| formula | space group | functional | lowest optical phonon at the zone centre (negative if imaginary) [cm⁻¹] |
|---|---|---|---|
| orthorhombic InBSbAs | No. 25 | PBEsol | 37.61 |